Calculated properties

HSE06 predicts that α-strontium metasilicate (space group C2/c, #15) has a HSE06 Fermi surface complexity factor for electrons of 1, a HSE06 electron effective mass along the lightest direction of 0.46 m_e, a HSE06 electron effective mass along the heaviest direction of 0.48 m_e, a smallest HSE06-calculated vertical energy difference between the electron band and the next band near the CB edge of 1.41 eV, an assured N_v*K* for electrons (HSE06) of 1 and an assured HSE06 electron DOS effective mass of 0.46 m_e. HSE06 gives magnesium cyanamide (space group R-3m, #166) a HSE06 Fermi surface complexity factor for electrons of 3.6, a HSE06 electron effective mass along the lightest direction of 0.69 m_e, a HSE06 electron effective mass along the heaviest direction of 1.03 m_e, an assured N_v*K* for electrons (HSE06) of 3.6, an assured HSE06 electron DOS effective mass of 2.06 m_e and a minimum vertical separation between the two lowest conduction bands near the CBM (HSE06, up to 5 eV) of 3.30 eV. HSE06 predicts that beta-NaFeO2-type cadmium germanium nitride has a HSE06 Fermi surface complexity factor for electrons of 1, a HSE06 electron effective mass along the lightest direction of 0.19 m_e, a HSE06 electron effective mass along the heaviest direction of 0.20 m_e, an assured N_v*K* for electrons (HSE06) of 1, an assured HSE06 electron DOS effective mass of 0.19 m_e and a minimum vertical separation between the two lowest conduction bands near the CBM (HSE06, up to 5 eV) of 3.02 eV. HSE06 predicts that ilmenite cadmium titanate has a HSE06 Fermi surface complexity factor for electrons of 7.6, a HSE06 electron effective mass along the lightest direction of 0.92 m_e, a HSE06 electron effective mass along the heaviest direction of 4.90 m_e, a smallest HSE06-calculated vertical energy difference between the electron band and the next band near the CB edge of 0.58 eV, an assured N_v*K* for electrons (HSE06) of 7.6 and an assured HSE06 electron DOS effective mass of 7.75 m_e. HSE06 gives Ba3WO6 (space group Fm-3m) a HSE06 Fermi surface complexity factor for electrons of 3.8, a HSE06 electron effective mass along the lightest direction of 0.69 m_e, a HSE06 electron effective mass along the heaviest direction of 0.69 m_e, a smallest HSE06-calculated vertical energy difference between the electron band and the next band near the CB edge of 1.14 eV, an assured N_v*K* for electrons (HSE06) of 3.8 and an assured HSE06 electron DOS effective mass of 1.66 m_e. HSE06 gives CaGe4O9 (space group C2, #5) a HSE06 Fermi surface complexity factor for electrons of 1, a HSE06 electron effective mass along the lightest direction of 0.34 m_e, a HSE06 electron effective mass along the heaviest direction of 0.39 m_e, a smallest HSE06-calculated vertical energy difference between the electron band and the next band near the CB edge of 2.99 eV, an assured N_v*K* for electrons (HSE06) of 1 and an assured HSE06 electron DOS effective mass of 0.37 m_e. HSE06 predicts that lead magnesium tungstate (space group Fm-3m, #225) has a HSE06 Fermi surface complexity factor for electrons of 3.6, a HSE06 electron effective mass along the lightest direction of 0.72 m_e, a HSE06 electron effective mass along the heaviest direction of 0.72 m_e, a smallest HSE06-calculated vertical energy difference between the electron band and the next band near the CB edge of 0.00 eV, an assured N_v*K* for electrons (HSE06) of 1.9 and an assured HSE06 electron DOS effective mass of 0.71 m_e. HSE06 predicts that barium metaniobate (space group Pbam, #55) has a HSE06 Fermi surface complexity factor for electrons of 1.7, a HSE06 electron effective mass along the lightest direction of 0.49 m_e, a HSE06 electron effective mass along the heaviest direction of 4.22 m_e, a smallest HSE06-calculated vertical energy difference between the electron band and the next band near the CB edge of 0.05 eV, an assured N_v*K* for electrons (HSE06) of 1.7 and an assured HSE06 electron DOS effective mass of 1.66 m_e. HSE06 gives β-TaON (space group P21/c) a HSE06 Fermi surface complexity factor for electrons of 0.9, a HSE06 electron effective mass along the lightest direction of 0.79 m_e, a HSE06 electron effective mass along the heaviest direction of 1.10 m_e, a smallest HSE06-calculated vertical energy difference between the electron band and the next band near the CB edge of 0.48 eV, an assured N_v*K* for electrons (HSE06) of 0.9 and an assured HSE06 electron DOS effective mass of 0.92 m_e. HSE06 predicts that AuBaO2 (space group C2/m, #12) has a HSE06 Fermi surface complexity factor for electrons of 3.8, a HSE06 electron effective mass along the lightest direction of 0.61 m_e, a HSE06 electron effective mass along the heaviest direction of 2.48 m_e, a smallest HSE06-calculated vertical energy difference between the electron band and the next band near the CB edge of 1.1 eV, an assured N_v*K* for electrons (HSE06) of 3.3 and an assured HSE06 electron DOS effective mass of 2.27 m_e. HSE06 gives Ca3CdO4 (space group Cmmm) a HSE06 Fermi surface complexity factor for electrons of 1, a HSE06 electron effective mass along the lightest direction of 0.36 m_e, a HSE06 electron effective mass along the heaviest direction of 0.37 m_e, a smallest HSE06-calculated vertical energy difference between the electron band and the next band near the CB edge of 1.66 eV, an assured N_v*K* for electrons (HSE06) of 1 and an assured HSE06 electron DOS effective mass of 0.36 m_e. HSE06 gives fergusonite lanthanum niobate (space group C2/c, #15) a HSE06 Fermi surface complexity factor for electrons of 1.2, a HSE06 electron effective mass along the lightest direction of 0.89 m_e, a HSE06 electron effective mass along the heaviest direction of 2.06 m_e, a smallest HSE06-calculated vertical energy difference between the electron band and the next band near the CB edge of 0.12 eV, an assured N_v*K* for electrons (HSE06) of 1.1 and an assured HSE06 electron DOS effective mass of 1.32 m_e. HSE06 gives MgO5Sn2 (space group Cmcm, #63) a HSE06 Fermi surface complexity factor for electrons of 1, a HSE06 electron effective mass along the lightest direction of 0.30 m_e, a HSE06 electron effective mass along the heaviest direction of 0.33 m_e, a smallest HSE06-calculated vertical energy difference between the electron band and the next band near the CB edge of 2.06 eV, an assured N_v*K* for electrons (HSE06) of 1 and an assured HSE06 electron DOS effective mass of 0.30 m_e. HSE06 gives BaGaNdO4 (space group P212121, #19) (remark: without spin-orbit coupling) a HSE06 Fermi surface complexity factor for electrons of 0.9, a HSE06 electron effective mass along the lightest direction of 0.52 m_e, a HSE06 electron effective mass along the heaviest direction of 0.57 m_e, a smallest HSE06-calculated vertical energy difference between the electron band and the next band near the CB edge of 0.02 eV, an assured N_v*K* for electrons (HSE06) of 0.9 and an assured HSE06 electron DOS effective mass of 0.52 m_e. HSE06 predicts that Ca4In6O13 (space group Iba2) has a HSE06 Fermi surface complexity factor for electrons of 1, a HSE06 electron effective mass along the lightest direction of 0.34 m_e, a HSE06 electron effective mass along the heaviest direction of 0.40 m_e, a smallest HSE06-calculated vertical energy difference between the electron band and the next band near the CB edge of 1.63 eV, an assured N_v*K* for electrons (HSE06) of 1 and an assured HSE06 electron DOS effective mass of 0.35 m_e. HSE06 predicts that BeGeN2 (space group Pna21, #33) has a HSE06 Fermi surface complexity factor for electrons of 1, a HSE06 electron effective mass along the lightest direction of 0.33 m_e, a HSE06 electron effective mass along the heaviest direction of 0.42 m_e, a smallest HSE06-calculated vertical energy difference between the electron band and the next band near the CB edge of 1.28 eV, an assured N_v*K* for electrons (HSE06) of 1 and an assured HSE06 electron DOS effective mass of 0.37 m_e. HSE06 predicts that ordered Ga0.25Al0.75N (space group Cm, #8) has a HSE06 Fermi surface complexity factor for electrons of 1, a HSE06 electron effective mass along the lightest direction of 0.28 m_e, a HSE06 electron effective mass along the heaviest direction of 0.30 m_e, a smallest HSE06-calculated vertical energy difference between the electron band and the next band near the CB edge of 1.21 eV, an assured N_v*K* for electrons (HSE06) of 1 and an assured HSE06 electron DOS effective mass of 0.29 m_e. HSE06 gives Ti3SnO8 (space group Immm) a HSE06 Fermi surface complexity factor for electrons of 1.5, a HSE06 electron effective mass along the lightest direction of 0.65 m_e, a HSE06 electron effective mass along the heaviest direction of 5.59 m_e, a smallest HSE06-calculated vertical energy difference between the electron band and the next band near the CB edge of 0.18 eV, an assured N_v*K* for electrons (HSE06) of 1.5 and an assured HSE06 electron DOS effective mass of 1.25 m_e. HSE06 predicts that O5RaTi2 (space group Pnma, #62) has a HSE06 Fermi surface complexity factor for electrons of 1.6, a HSE06 electron effective mass along the lightest direction of 1.25 m_e, a HSE06 electron effective mass along the heaviest direction of 19.45 m_e, a smallest HSE06-calculated vertical energy difference between the electron band and the next band near the CB edge of 0.00 eV, an assured N_v*K* for electrons (HSE06) of 1.6 and an assured HSE06 electron DOS effective mass of 2.92 m_e. HSE06 gives ordered Sn0.25Ge0.75O2 (space group Immm, #71) a HSE06 Fermi surface complexity factor for electrons of 1, a HSE06 electron effective mass along the lightest direction of 0.23 m_e, a HSE06 electron effective mass along the heaviest direction of 0.31 m_e, an assured N_v*K* for electrons (HSE06) of 1, an assured HSE06 electron DOS effective mass of 0.26 m_e and a minimum vertical separation between the two lowest conduction bands near the CBM (HSE06, up to 5 eV) of 3.11 eV. HSE06 gives BaMg2O3 (space group Immm, #71) a HSE06 Fermi surface complexity factor for electrons of 1.1, a HSE06 electron effective mass along the lightest direction of 0.36 m_e, a HSE06 electron effective mass along the heaviest direction of 0.92 m_e, a smallest HSE06-calculated vertical energy difference between the electron band and the next band near the CB edge of 2.16 eV, an assured N_v*K* for electrons (HSE06) of 1.1 and an assured HSE06 electron DOS effective mass of 0.58 m_e. HSE06 gives Hg2SiO4 (space group Pnma) a HSE06 Fermi surface complexity factor for electrons of 1, a HSE06 electron effective mass along the lightest direction of 0.24 m_e, a HSE06 electron effective mass along the heaviest direction of 0.37 m_e, a smallest HSE06-calculated vertical energy difference between the electron band and the next band near the CB edge of 1.47 eV, an assured N_v*K* for electrons (HSE06) of 1 and an assured HSE06 electron DOS effective mass of 0.30 m_e. HSE06 gives strontium metatantalate (space group Pnma, #62) a HSE06 Fermi surface complexity factor for electrons of 1.4, a HSE06 electron effective mass along the lightest direction of 0.61 m_e, a HSE06 electron effective mass along the heaviest direction of 4.13 m_e, a smallest HSE06-calculated vertical energy difference between the electron band and the next band near the CB edge of 0.17 eV, an assured N_v*K* for electrons (HSE06) of 1.4 and an assured HSE06 electron DOS effective mass of 1.44 m_e. HSE06 gives Al2Cd2O5 (space group R3m, #160) a HSE06 Fermi surface complexity factor for electrons of 1, a HSE06 electron effective mass along the lightest direction of 0.28 m_e, a HSE06 electron effective mass along the heaviest direction of 0.36 m_e, a smallest HSE06-calculated vertical energy difference between the electron band and the next band near the CB edge of 1.65 eV, an assured N_v*K* for electrons (HSE06) of 1 and an assured HSE06 electron DOS effective mass of 0.32 m_e.